We ran rev-vdW-DF2 on SiH4* on Si-terminated tetragonal WSi2(112) with O* preadsorbed at 14.5 nm⁻² (cell cross-section 1.24 nm^2) (remark: the surface itself rearranges; the layer has a lower arrangement that the search missed; may include a further rebuilding of the surface) and found that its shortest H–Si bond length between adsorbate and surface is 1.86 Å and its largest Si-H bond length inside the adsorbate is 1.53 Å. When the Si-O bond-breaking step in the aqueous etch of Si(CH3)2(OH)-OSiH3 (low-k organosilicate glass cluster model) by two HF (extra explicit H2O: 3, etchant: 1 mol/L, preassociated, mechanism: associative) is calculated with ωB97M-V/C-PCM//B3LYP-D4 (remark: this method missed its lab check), the ΔGRC relative to isolated reactants (T = 25 °C) is 25.0 kJ mol⁻¹, the ΔG‡(TS1) relative to separated reactants (Si–F formation + 4 H transfers, 25 °C) is 80.5 kJ mol⁻¹, the ΔGIM relative to the sum of the isolated reactants (adduct intermediate, T = 25 °C) is 50.1 kJ mol⁻¹, the G(TS2) − ΣG(isolated reactants) for Si–O bond breaking with 2 H transfers at 25 °C is 78.8 kJ mol⁻¹ and the ΔG of the product complex vs. separated reactants (25 °C) is 17.8 kJ mol⁻¹.